monoclinic Nb₂ZrTa₃N₃ [Cm]; DFT-PBE (remark: doubtful: it includes the strain energy of another functional's geometry); energy of mixing ΔE_mix (reference states: TaNbN and TaZrN, both in space group P31m) -10.08 meV/atom